Calculated properties

With r2SCAN+SOC, we obtain for BaPdBi2 in Cmcm (lattice fixed to that of BaPdSb2) a D(E) averaged from about 0.2 eV below to about 0.2 eV above EF of 0.295 states/eV per atom.

With optB86b-vdW, we obtain for Au8In in I4/mmm (remark: doubtful) a D(E) averaged from about 0.2 eV below to about 0.2 eV above EF of 0.334 states/eV per atom.

With HSE, we obtain for Mn2Pd4InP in R-3m a D(E) averaged from about 0.2 eV below to about 0.2 eV above EF of 0.296 states/eV per atom, a spin polarization ratio near the Fermi energy of -13.43 % and a largest local magnetic moment (spin contribution) of 4.426 μB.

With r2SCAN+D3(BJ), we obtain for SnTa2S2Se4 in P3m1 a D(E) averaged from about 0.2 eV below to about 0.2 eV above EF of 0.529 states/eV per atom.

With r²SCAN, we obtain for UCo2Ni2Pb in Imm2 (remark: doubtful: the average over energy may be far from the value at the Fermi level itself, and can even change the other way) a D(E) averaged from about 0.2 eV below to about 0.2 eV above EF of 0.737 states/eV per atom.

With LDA, we obtain for CrRh6Sn in P4/mmm a D(E) averaged from about 0.2 eV below to about 0.2 eV above EF of 0.757 states/eV per atom, a spin polarization ratio near the Fermi energy of 8.36 % and a largest local magnetic moment (spin contribution) of 0.354 μB.

Calculations on Ru2AgCu5 in P3m1 with GGA-PBEsol yield a D(E) averaged from about 0.2 eV below to about 0.2 eV above EF of 0.808 states/eV per atom.

With vdW-DF-C09, we obtain for LaZn3Al in I4mm (at 4 GPa) a D(E) averaged from about 0.2 eV below to about 0.2 eV above EF of 0.437 states/eV per atom.

Calculations on La2Co2Ge in R-3m with GGA-PBEsol yield a D(E) averaged from about 0.2 eV below to about 0.2 eV above EF of 1.137 states/eV per atom.

Calculations on InSe in P6_3/mmc (starting from the wurtzite structure) with optB86b-vdW yield a D(E) averaged from about 0.2 eV below to about 0.2 eV above EF of 0.513 states/eV per atom and an avg. Fermi velocity vF of 5.965 10⁵ m/s.

With BEEF-vdW, we obtain for Pd3Tl2SeS in R3m a D(E) averaged from about 0.2 eV below to about 0.2 eV above EF of 0.672 states/eV per atom.

With SCAN, we obtain for cubic perovskite SmNiO3 (initial structure: P4/mmm) a D(E) averaged from about 0.2 eV below to about 0.2 eV above EF of 1.333 states/eV per atom, a spin polarization ratio near the Fermi energy of 99.86 %, a largest local magnetic moment (spin contribution) of 5.061 μB and an energy difference ΔE with respect to the Pm-3m phase of 0.00 meV/atom.

With r²SCAN, we obtain for Mn4GaAl in Cmmm a D(E) averaged from about 0.2 eV below to about 0.2 eV above EF of 1.000 states/eV per atom.

Calculations on RbAg3I6 in Cmmm (under 1.5 GPa pressure) with HSE yield a D(E) averaged from about 0.2 eV below to about 0.2 eV above EF of 0.240 states/eV per atom.

Calculations on PuNTe in P4/nmm ((001) biaxial strain, ε = +3%) with GGA-PBEsol yield a D(E) averaged from about 0.2 eV below to about 0.2 eV above EF of 1.665 states/eV per atom, a spin polarization ratio near the Fermi energy of 69.20 %, a largest local magnetic moment (spin contribution) of 3.979 μB, a strain energy per atom of 19.07 meV/atom and a direction-averaged in-plane stress σip (positive for tension) of 5.514 GPa.

With GGA-PBEsol, we obtain for AuInSb in I4mm a D(E) averaged from about 0.2 eV below to about 0.2 eV above EF of 0.468 states/eV per atom and an avg. Fermi velocity vF of 8.399 10⁵ m/s.